Simulation summary

α-Al2O3 [R-3c], N interstitial (N_{i}), charge +1, spin 1, about C1 symmetry, nucleus: Al with 5 O at 1.78 to 2.00 Å and 1 N at 1.90 Å, 1.9 Å from the atom with the most spin; PBEsol on HSE06 geometries (remark: a lower, rearranged state exists; the ground state is unsure; the isotropic part lacks core polarization); isotropic ²⁷Al hyperfine coupling a: 26.2 MHz; axial ²⁷Al hyperfine coupling b (A∥ = a + 2b): 4.76 MHz
AlN, Al on the N site (Al_{N}), charge 0, spin 1, about C3v symmetry, nucleus: Al with 3 N at 1.90 Å and 1 Al at 2.29 Å, 2.29 Å from the atom with the most spin; DD-PBE0 on HSE06 geometries (remark: the isotropic part lacks core polarization); isotropic ²⁷Al hyperfine coupling a: -19.2 MHz; axial ²⁷Al hyperfine coupling b (A∥ = a + 2b): -0.95 MHz